Simulation summary

[HSE06 + spin-orbit coupling] Ca2W3O8 (Cm), holes: thermoelectric power at room temperature and a carrier density of 1e+18 cm⁻³ = 710 uV/K, thermoelectric power at room temperature and a carrier density of 1e+19 cm⁻³ = 512 uV/K, thermoelectric power at room temperature and a carrier density of 1e+20 cm⁻³ = 313 uV/K, thermoelectric power at room temperature and a carrier density of 1e+21 cm⁻³ = 114 uV/K
[HSE06 + spin-orbit coupling] Ag2B2Se3S (C2), n-type carriers: thermoelectric power at room temperature and a carrier density of 1e+18 cm⁻³ = -346 uV/K, thermoelectric power at room temperature and a carrier density of 1e+19 cm⁻³ = -164 uV/K, thermoelectric power at room temperature and a carrier density of 1e+20 cm⁻³ = -49 uV/K
[r²SCAN + spin-orbit coupling] SnHgAg2Se2S2 (Fmm2), hole transport (remark: The undoped crystal's own electrons and holes change the coefficient by 10 μV/K or more up to 10¹⁹ per cm³ at 300 K, up to 10²⁰ at 600 K and up to 10²⁰ at 900 K, and the second set's often at heavier doping and lower temperature too. Those values, of which some even have their sign reversed, hang on the gap, and on giving electrons and holes the same relaxation time. r2SCAN usually makes a gap too narrow. HSE06 gives these bands a gap of 0.59 eV): thermoelectric power at room temperature and a carrier density of 1e+18 cm⁻³ = 6 uV/K, thermoelectric power at room temperature and a carrier density of 1e+19 cm⁻³ = 247 uV/K, thermoelectric power at room temperature and a carrier density of 1e+20 cm⁻³ = 134 uV/K, thermoelectric power at room temperature and a carrier density of 1e+21 cm⁻³ = 80 uV/K
[HSE06 + spin-orbit coupling] chalcopyrite CdSiAs2 (I-42d), n-type carriers: thermoelectric power at room temperature and a carrier density of 1e+18 cm⁻³ = -191 uV/K, thermoelectric power at room temperature and a carrier density of 1e+19 cm⁻³ = -61 uV/K, thermoelectric power at room temperature and a carrier density of 1e+20 cm⁻³ = -56 uV/K
[HSE06 + spin-orbit coupling] gray Se, hole transport: thermoelectric power at room temperature and a carrier density of 1e+18 cm⁻³ = 623 uV/K, thermoelectric power at room temperature and a carrier density of 1e+19 cm⁻³ = 424 uV/K, thermoelectric power at room temperature and a carrier density of 1e+20 cm⁻³ = 228 uV/K, thermoelectric power at room temperature and a carrier density of 1e+21 cm⁻³ = 55 uV/K
[HSE06 + spin-orbit coupling] wurtzstannite CdCu2GeS4, n-type carriers: thermoelectric power at room temperature and a carrier density of 1e+18 cm⁻³ = -279 uV/K, thermoelectric power at room temperature and a carrier density of 1e+19 cm⁻³ = -112 uV/K, thermoelectric power at room temperature and a carrier density of 1e+20 cm⁻³ = -30 uV/K
[r²SCAN + spin-orbit coupling] C3H4LiN7O (P-1), hole transport: thermoelectric power at room temperature and a carrier density of 1e+18 cm⁻³ = 734 uV/K, thermoelectric power at room temperature and a carrier density of 1e+19 cm⁻³ = 536 uV/K, thermoelectric power at room temperature and a carrier density of 1e+20 cm⁻³ = 336 uV/K, thermoelectric power at room temperature and a carrier density of 1e+21 cm⁻³ = 130 uV/K
[r²SCAN + spin-orbit coupling] RuTaAs (F-43m), n-type carriers (remark: The undoped crystal's own electrons and holes change the coefficient by 10 μV/K or more up to 10¹⁸ per cm³ at 900 K, and the second set's often at heavier doping and lower temperature too. Those values hang on the gap, and on giving electrons and holes the same relaxation time. r2SCAN usually makes a gap too narrow. HSE06 gives these bands a gap of 1.32 eV): thermoelectric power at room temperature and a carrier density of 1e+18 cm⁻³ = -453 uV/K, thermoelectric power at room temperature and a carrier density of 1e+19 cm⁻³ = -261 uV/K, thermoelectric power at room temperature and a carrier density of 1e+20 cm⁻³ = -103 uV/K, thermoelectric power at room temperature and a carrier density of 1e+21 cm⁻³ = -51 uV/K
[r²SCAN + spin-orbit coupling] LiPF6 (R-3), n-type carriers: thermoelectric power at room temperature and a carrier density of 1e+18 cm⁻³ = -460 uV/K, thermoelectric power at room temperature and a carrier density of 1e+19 cm⁻³ = -266 uV/K, thermoelectric power at room temperature and a carrier density of 1e+20 cm⁻³ = -100 uV/K, thermoelectric power at room temperature and a carrier density of 1e+21 cm⁻³ = -24 uV/K
[r²SCAN + spin-orbit coupling] Sn2Ag3Ge3P6 (I-43m), n-type carriers (remark: The undoped crystal's own electrons and holes change the coefficient by 10 μV/K or more up to 10¹⁸ per cm³ at 300 K, up to 10¹⁹ at 600 K and up to 10²⁰ at 900 K, and the second set's often at heavier doping and lower temperature too. Those values hang on the gap, and on giving electrons and holes the same relaxation time. r2SCAN usually makes a gap too narrow. HSE06 gives these bands a gap of 0.49 eV): thermoelectric power at room temperature and a carrier density of 1e+18 cm⁻³ = -442 uV/K, thermoelectric power at room temperature and a carrier density of 1e+19 cm⁻³ = -260 uV/K, thermoelectric power at room temperature and a carrier density of 1e+20 cm⁻³ = -102 uV/K, thermoelectric power at room temperature and a carrier density of 1e+21 cm⁻³ = -40 uV/K
[r²SCAN + spin-orbit coupling] In2Bi4S9 (P-3c1), n-type carriers (remark: The undoped crystal's own electrons and holes change the coefficient by 10 μV/K or more up to 10¹⁹ per cm³ at 900 K, and the second set's often at heavier doping and lower temperature too. Those values hang on the gap, and on giving electrons and holes the same relaxation time. r2SCAN usually makes a gap too narrow. HSE06 gives these bands a gap of 0.86 eV): thermoelectric power at room temperature and a carrier density of 1e+18 cm⁻³ = -378 uV/K, thermoelectric power at room temperature and a carrier density of 1e+19 cm⁻³ = -189 uV/K, thermoelectric power at room temperature and a carrier density of 1e+20 cm⁻³ = -59 uV/K, thermoelectric power at room temperature and a carrier density of 1e+21 cm⁻³ = -41 uV/K
[r²SCAN + spin-orbit coupling] SrO2 (C2/c), n-type carriers: thermoelectric power at room temperature and a carrier density of 1e+18 cm⁻³ = -571 uV/K, thermoelectric power at room temperature and a carrier density of 1e+19 cm⁻³ = -376 uV/K, thermoelectric power at room temperature and a carrier density of 1e+20 cm⁻³ = -204 uV/K, thermoelectric power at room temperature and a carrier density of 1e+21 cm⁻³ = -129 uV/K
[r²SCAN + spin-orbit coupling] Zn2SiO4 phase II, n-type carriers: thermoelectric power at room temperature and a carrier density of 1e+18 cm⁻³ = -361 uV/K, thermoelectric power at room temperature and a carrier density of 1e+19 cm⁻³ = -175 uV/K, thermoelectric power at room temperature and a carrier density of 1e+20 cm⁻³ = -50 uV/K
[r²SCAN + spin-orbit coupling] SnCd2SiAs4 (I-42m), n-type carriers (remark: The undoped crystal's own electrons and holes change the coefficient by 10 μV/K or more up to 10¹⁹ per cm³ at 300 K, up to 10¹⁹ at 600 K and up to 10²⁰ at 900 K, and the second set's often at heavier doping and lower temperature too. Those values hang on the gap, and on giving electrons and holes the same relaxation time. r2SCAN usually makes a gap too narrow): thermoelectric power at room temperature and a carrier density of 1e+18 cm⁻³ = -72 uV/K, thermoelectric power at room temperature and a carrier density of 1e+19 cm⁻³ = -128 uV/K, thermoelectric power at room temperature and a carrier density of 1e+20 cm⁻³ = -52 uV/K
[HSE06 + spin-orbit coupling] ThCl4 (I4_1/a), hole transport: thermoelectric power at room temperature and a carrier density of 1e+18 cm⁻³ = 491 uV/K, thermoelectric power at room temperature and a carrier density of 1e+19 cm⁻³ = 296 uV/K, thermoelectric power at room temperature and a carrier density of 1e+20 cm⁻³ = 124 uV/K, thermoelectric power at room temperature and a carrier density of 1e+21 cm⁻³ = 40 uV/K
[r²SCAN + spin-orbit coupling] hexagonal perovskite MgBa3Sb2O9, hole transport: thermoelectric power at room temperature and a carrier density of 1e+18 cm⁻³ = 601 uV/K, thermoelectric power at room temperature and a carrier density of 1e+19 cm⁻³ = 406 uV/K, thermoelectric power at room temperature and a carrier density of 1e+20 cm⁻³ = 230 uV/K, thermoelectric power at room temperature and a carrier density of 1e+21 cm⁻³ = 124 uV/K
[r²SCAN + spin-orbit coupling] BeHgTe2 (I-42d), hole transport: thermoelectric power at room temperature and a carrier density of 1e+18 cm⁻³ = 440 uV/K, thermoelectric power at room temperature and a carrier density of 1e+19 cm⁻³ = 251 uV/K, thermoelectric power at room temperature and a carrier density of 1e+20 cm⁻³ = 95 uV/K, thermoelectric power at room temperature and a carrier density of 1e+21 cm⁻³ = 30 uV/K
[HSE06 + spin-orbit coupling] Ag2As3 (C2/m), n-type carriers: thermoelectric power at room temperature and a carrier density of 1e+18 cm⁻³ = -457 uV/K, thermoelectric power at room temperature and a carrier density of 1e+19 cm⁻³ = -263 uV/K, thermoelectric power at room temperature and a carrier density of 1e+20 cm⁻³ = -102 uV/K, thermoelectric power at room temperature and a carrier density of 1e+21 cm⁻³ = -23 uV/K
[HSE06 + spin-orbit coupling] chalcopyrite AlLiTe2, n-type carriers: thermoelectric power at room temperature and a carrier density of 1e+18 cm⁻³ = -406 uV/K, thermoelectric power at room temperature and a carrier density of 1e+19 cm⁻³ = -228 uV/K, thermoelectric power at room temperature and a carrier density of 1e+20 cm⁻³ = -117 uV/K, thermoelectric power at room temperature and a carrier density of 1e+21 cm⁻³ = -48 uV/K
[r²SCAN + spin-orbit coupling] VTaO5 (Pnma), n-type carriers: thermoelectric power at room temperature and a carrier density of 1e+18 cm⁻³ = -464 uV/K, thermoelectric power at room temperature and a carrier density of 1e+19 cm⁻³ = -270 uV/K, thermoelectric power at room temperature and a carrier density of 1e+20 cm⁻³ = -115 uV/K, thermoelectric power at room temperature and a carrier density of 1e+21 cm⁻³ = -28 uV/K
[r²SCAN + spin-orbit coupling] GaAgTeS (Cc), hole transport (remark: The undoped crystal's own electrons and holes change the coefficient by 10 μV/K or more up to 10¹⁸ per cm³ at 900 K, and the second set's often at heavier doping and lower temperature too. Those values hang on the gap, and on giving electrons and holes the same relaxation time. r2SCAN usually makes a gap too narrow. HSE06 gives these bands a gap of 1.58 eV): thermoelectric power at room temperature and a carrier density of 1e+18 cm⁻³ = 397 uV/K, thermoelectric power at room temperature and a carrier density of 1e+19 cm⁻³ = 213 uV/K, thermoelectric power at room temperature and a carrier density of 1e+20 cm⁻³ = 96 uV/K, thermoelectric power at room temperature and a carrier density of 1e+21 cm⁻³ = 74 uV/K
[r²SCAN + spin-orbit coupling] CsSnSe3 (P-1), electrons: thermoelectric power at room temperature and a carrier density of 1e+18 cm⁻³ = -459 uV/K, thermoelectric power at room temperature and a carrier density of 1e+19 cm⁻³ = -265 uV/K, thermoelectric power at room temperature and a carrier density of 1e+20 cm⁻³ = -104 uV/K, thermoelectric power at room temperature and a carrier density of 1e+21 cm⁻³ = -33 uV/K
[r²SCAN + spin-orbit coupling] tetragonal WO3 (P4/nmm), n-type carriers (remark: The undoped crystal's own electrons and holes change the coefficient by 10 μV/K or more up to 10¹⁸ per cm³ at 900 K, and the second set's often at heavier doping and lower temperature too. Those values hang on the gap, and on giving electrons and holes the same relaxation time. r2SCAN usually makes a gap too narrow. HSE06 gives these bands a gap of 1.70 eV): thermoelectric power at room temperature and a carrier density of 1e+18 cm⁻³ = -497 uV/K, thermoelectric power at room temperature and a carrier density of 1e+19 cm⁻³ = -301 uV/K, thermoelectric power at room temperature and a carrier density of 1e+20 cm⁻³ = -117 uV/K, thermoelectric power at room temperature and a carrier density of 1e+21 cm⁻³ = -15 uV/K
[HSE06 + spin-orbit coupling] TaSe3 (P2_1/m), hole transport: thermoelectric power at room temperature and a carrier density of 1e+18 cm⁻³ = 40 uV/K, thermoelectric power at room temperature and a carrier density of 1e+19 cm⁻³ = 51 uV/K, thermoelectric power at room temperature and a carrier density of 1e+20 cm⁻³ = 111 uV/K, thermoelectric power at room temperature and a carrier density of 1e+21 cm⁻³ = 38 uV/K